First-principles data

SiF3I* ⟶ SiF2I* + F* at the Si-terminated (011) facet of PtSi (lattice constants b < a < c) / rev-vdW-DF2 (remark: this method missed its lab check; further bonds break past the saddle) / activation barrier from the adsorbed reactant 0.78 eV / energy of the transition state relative to the gas-phase reactant 0.44 eV
monoclinic HfO2 [P21/c], substitutional As impurity at the O site (As_O), charge 0, spin 1/2, on the O site with 3 Hf at a mean 2.08 Å, about C1 symmetry, nucleus: Hf with 6 O at 2.02 to 2.24 Å and 1 As at 2.79 Å, 2.79 Å from the atom with the most spin / PBEsol on HSE06 geometries (remark: this charge is never the stable one; the isotropic part lacks core polarization) / isotropic ¹⁷⁷Hf hyperfine coupling a 22.8 MHz / axial ¹⁷⁷Hf hyperfine coupling b (A∥ = a + 2b) 2.73 MHz
gas-phase reaction CoCp(C2H4)(CO) → CoCp(CO) + C2H4 / PBE0-D3(BJ) (remark: this method missed its lab check) / bond dissociation enthalpy at 298 K 91.0 kJ/mol / reaction entropy at 298 K and 1 bar 186 J/(mol K)
ferroelectric t-BaTiO3(001) (P4mm) between (001)-oriented platinum plates with no voltage across them, 17 cation planes thick, ending in TiO2, at -2% biaxial strain, fcc Pt strained to fit the film, abrupt single-domain model / r2SCAN+rVV10 (remark: not checked against measurements) / lower principal strain of the electrode to fit the film (positive if tensile) -1.3 % / higher principal strain of the electrode to fit the film (positive if tensile) -1.3 %
gas-phase dissociative electron attachment e⁻ + Se(SiMe3)Cl → SeCl⁻ + SiMe3 / B2GP-PLYP-D3(BJ)//ωB97X-D3(BJ) (remark: not checked against measurements) / thermochemical threshold energy at 0 K 1.00 eV
Pt(CH3)2···CH3CH2I precursor complex on the gas-phase oxidative-addition pathway to Pt(C2H5)(CH3)2I, singlet / ωB97X-D3(BJ) / C-I distance (bond that the reaction breaks) 2.13 Å / C-I Mayer bond order (bond that the reaction breaks) 1.00 / Pt-C distance (bond that the reaction forms) 3.65 Å / Pt-C Mayer bond order (bond that the reaction forms) 0.00 / Pt-I distance (bond that the reaction forms) 2.64 Å / Pt-I Mayer bond order (bond that the reaction forms) 0.45
gas-phase DEA channel SnCl(NH2) + e⁻ → SnCl⁻ + NH2 / PBE0-D3(BJ)//ωB97X-D3(BJ) (remark: not checked against measurements) / thermochemical threshold energy at 0 K 1.79 eV
extra Cu atom in ordinary-density amorphous SiO2 built by bond switching, charge -1, Fermi level at mid-gap, mean over cells' lowest sites / r2SCAN+rVV10 on r2SCAN geometries (remark: not checked against measurements; the glass is a bond-switching model) / solution energy (against bulk Cu) 4.31 eV / solution energy (against a free Cu atom) 0.18 eV
4H-SiC(0001) slab whose top-layer Si atoms are each capped with a single H, etch step (*C)SiH3 + H(g) → *C• + SiH4(g) (H• breaking the last Si-C back bond, from the Si side; once the site has reacted with 2 H2), 0.98 nm² cell / transition-state theory on HSE06-D3(BJ)//r2SCAN+rVV10 with a ωB97M-V cluster correction (remark: r2SCAN+rVV10 missed its lab check on barriers; a lower path may exist; on the hexagonally stacked one of this polytype's two terraces; other bonds change too; semilocal DFT tends to lower or remove radicals' barriers) / log10 of the rate of crossing the barrier in s⁻¹ (from the gas at 1 Torr, per free site, 25 °C) -2.1 / log10 of the rate of crossing the barrier in s⁻¹ (from the gas at 1 Torr, per free site, 250 °C) 1.2 / log10 of the rate of crossing the barrier in s⁻¹ (from the gas at 1 Torr, per free site, 600 °C) 2.9
clean iridium (111) surface, reaction AlCl3 → AlCl2* + Cl* (dissociative adsorption), 1.02 nm² cell / rev-vdW-DF2//r2SCAN+rVV10 (remark: r2SCAN+rVV10 missed its lab check on barriers) / activation barrier (from the adsorbed state) 0.34 eV / transition-state energy (relative to the separated reactants) -1.54 eV / reverse barrier 0.09 eV
gas-phase reaction Mg(OtBu)2 → Mg(OH)(OtBu) + Me2C=CH2 / r2SCAN-D4//PBE0-D3(BJ) (remark: not checked against measurements) / reaction enthalpy at 298 K 62.4 kJ/mol
gaseous SiCl3(OSiH3) / PBE0-D3(BJ) / Si-Cl distance (centre to ligand) 2.029 Å / Si-O distance (centre to ligand) 1.598 Å / intrinsic atomic orbital charge on the central Si 1.33 e / Bader charge on the central Si 3.07 e
amorphous 2:3:1 indium-gallium-zinc oxide, O atom (bonded to 3 Ga; 2.26 Å from the defect) at an O vacancy holding two H (charge +2; as one H on metal and a hydroxyl; the missing O was bonded to 1 In and 2 Ga; nearest metals Ga at 2.0 Å, In at 2.0 Å, Ga at 2.5 Å, Zn at 3.5 Å and Ga at 3.5 Å) / HSE06 on r2SCAN geometries (remark: such values missed their lab check; a learned potential made the glass) / quadrupole coupling C_Q of ¹⁷O 5.57 MHz
the gas-phase dissociative ionization e⁻ + MgCp(SH) → MgCp⁺ + SH + 2 e⁻ / PBE0-D3(BJ)//ωB97X-D3(BJ) (remark: not checked against measurements) / thermochemical threshold energy at 0 K 10.16 eV
Si dangling bond (backed by three O) with added NH2 near the interface of SiO2 on Si(001), 3.1 Å into the amorphous SiO2 from interface 1 / HSE (remark: one site in one model; the site was built around H, so may be tight; a lower structure may be missing; not checked against measurements) / binding energy (positive if bound) relative to a free NH2 radical (charge 0 before and after) 5.27 eV / binding energy (positive if bound) relative to a free NH2 radical (Fermi level at the VBM of Si) 5.01 eV / binding energy (positive if bound) relative to a free NH2 radical (Fermi level at mid-gap of Si) 5.27 eV / binding energy (positive if bound) relative to a free NH2 radical (Fermi level at the CBM of Si) 5.27 eV
stepped silicon (001)-(2×1) surface, nonrebonded SB edge structure, all other surface sites capped by H, reaction SiH2Cl* + H* → SiH2* + HCl(g) (elimination from an adsorbed fragment; the group's Cl leaves with the other site's H) at two neighbouring atoms of a step's edge (Si-SiH2Cl and Si-H), 4.73 nm² cell / transition-state theory on HSE06-D3(BJ)//r2SCAN+rVV10 with a CCSD(T) cluster correction (remark: not checked against measurements; a lower path may exist; the products lie above the transition state) / log10 of the rate constant of crossing the barrier in s⁻¹ (400 °C) -11.2 / log10 of the rate constant of crossing the barrier in s⁻¹ (600 °C) -5.7 / log10 of the rate constant of crossing the barrier in s⁻¹ (800 °C) -2.2 / log10 of the rate constant of crossing the barrier in s⁻¹ (1000 °C) 0.2
cyclo[C(CH3)CH2CH2CH2CH]* → cyclo[C(CH3)CH2CH2CHCH]* + H* on Al/Sc-terminated Al3Sc(111) / RPBE//rev-vdW-DF2 / energy of the transition state relative to the gas-phase reactant 1.29 eV
cobalt (0001) surface with adsorbed CO, 0.85 nm² cell / r2SCAN+rVV10//rev-vdW-DF2 (remark: not checked against measurements; its magnetic state may differ from rev-vdW-DF2's) / mean adsorption energy per adsorbate (negative if bound) (4.7 per nm²) -1.78 eV / mean adsorption energy per adsorbate (negative if bound) (7.1 per nm²) -1.74 eV / mean adsorption energy per adsorbate (negative if bound) (9.4 per nm²) -1.75 eV / mean adsorption energy per adsorbate (negative if bound) (10.6 per nm²) -1.63 eV / mean adsorption energy per adsorbate (negative if bound) (11.8 per nm²) -1.57 eV / mean adsorption energy per adsorbate (negative if bound) (14.1 per nm²) -1.42 eV
beta-Si3N4, Mn interstitial (Mn_i), with the pure elements as reservoirs / HSE (remark: a lower state may be missing; a hybrid suits this metal reservoir poorly; not checked against measurements) / formation energy with Fermi level at valence band top (charge -3) 19.93 eV
gas-phase dissociative electron attachment e⁻ + GaMe2(CH2tBu) → GaMe2 + CH2tBu⁻ / PBE0-D3(BJ)//ωB97X-D3(BJ) (remark: not checked against measurements) / thermochemical threshold energy at 0 K 3.03 eV
CH2CCHC(CH2)OH* → CH2CCHC(CH2)O* + H* on Mo(111) / RPBE//rev-vdW-DF2 / activation barrier from the adsorbed reactant 0.19 eV / energy of the transition state relative to the gas-phase reactant -2.02 eV
gas-phase reaction MoCl5 + Si(CH3)(OSiH3)3 → Mo(CH3)Cl4 + SiCl(OSiH3)3, second reactant: a molecular model of a methyl; surface modeled: a low-k organosilicate / ωB97X-D3(BJ) / Mo-Cl distance (reacting bond in the first reactant) 2.28 Å / Mo-Cl Mayer bond order (reacting bond in the first reactant) 1.13 / Hirshfeld charge on the Mo in the first reactant 0.65 e / Si-C distance (reacting bond in the second reactant) 1.84 Å / Si-C Mayer bond order (reacting bond in the second reactant) 1.22 / Hirshfeld charge on the Si at the reaction site in the second reactant 0.57 e
Al_ad on fcc Al(210), ideal cut / r²SCAN (remark: not checked against measurements; this ideal face wouldn't be stable in equilibrium) / formation energy (against the bulk) -0.03 eV
C [Fd-3m], N on C's site next to interstitial H, charge +1, spin 1/2, about C3v symmetry, nucleus: C with 1 H at 1.20 Å and 3 C at 1.48 Å, with the most spin / PBEsol on HSE06 geometries / isotropic ¹³C hyperfine coupling a 46.7 MHz / axial ¹³C hyperfine coupling b (A∥ = a + 2b) 57.2 MHz / net spin on the atom (in its Voronoi cell) 0.363 electrons
molybdenite (MoS2) [P63/mmc], substitutional K impurity at the Mo site (K_Mo), with the pure elements as reservoirs / rev-vdW-DF2 with HSE06 band edges (remark: not converged with the cell's size; a lower state may be missing; not checked against measurements) / formation energy with Fermi level in mid gap 6.59 eV / most stable charge with Fermi level in mid gap -2 e
amorphous In-Zn oxide (In:Zn = 1:1), 11 O atoms (those within 4 Å of the defect) at interstitial H (charge -1; as H on metal; nearest metals In at 2.0 Å, In at 2.0 Å, Zn at 2.8 Å, In at 2.9 Å and In at 3.8 Å) / r²SCAN (remark: not checked against measurements; a learned potential made the glass; usually not the lowest form at this charge; without the cell's charged background, about 0.2 eV higher per unit of positive charge) / mean initial-state O 1s binding-energy shift (relative to the same atoms without the defect) -0.14 eV
beta-Ga2O3, substitutional N impurity at the O site (N_O), on the O site with 3 Ga neighbours at a mean 1.87 Å, net spin 1 μB at charge +2 and 0 μB at charge +1, in a metastable form at charge +2 / DD-r2SCAN (remark: the host also self-traps holes; such values missed their lab check) / vertical photoionization energy (hole release from charge +2) 2.24 eV
CH3CH on Ru(0001) / RPBE//rev-vdW-DF2 (remark: the same calculation in rev-vdW-DF2 missed its lab check) / formation energy (against CH4(g) and H2(g)) 1.72 eV
the gas-phase reaction IrCp(CO)(PEt3) → IrCp(CO) + PEt3 / r2SCAN-D4//PBE0-D3(BJ) (remark: not checked against measurements; a ground state's spin is unsure) / bond dissociation enthalpy at 298 K 306.3 kJ/mol
reactant complex of the gas-phase abstraction Ru(dmbd)(CO)3 + Cl → Ru(CH3C(CH2)C(CH2)CH2)(CO)3 + HCl, doublet; dmbd: 2,3-dimethylbutadiene / ωB97X-D3(BJ) / C-H distance (bond that the reaction breaks) 1.10 Å / C-H Mayer bond order (bond that the reaction breaks) 0.94 / Cl-H distance (bond that the reaction forms) 2.56 Å / Cl-H Mayer bond order (bond that the reaction forms) 0.03
zinc-blende GeSi [F-43m], W on Ge's site, ordered model, neutral, 2 unpaired electrons / r2SCAN + T-matrix (remark: not checked against measurements; leaves out scattering by the defect's spin or reorientation; the real, disordered material conducts heat much less well) / resonant phonon-scattering frequency 2.2 THz
isolated neutral Ar–Sn atom pair, lowest electronic state found, the interaction energy over the bare nuclei's repulsion / scalar-relativistic r2SCAN (remark: not checked against measurements) / screening function (0.6 Å apart) 0.0444 / screening function (0.7 Å apart) 0.0307 / screening function (0.8 Å apart) 0.0215 / screening function (0.9 Å apart) 0.0156 / screening function (1 Å apart) 0.0116 / screening function (1.1 Å apart) 0.00877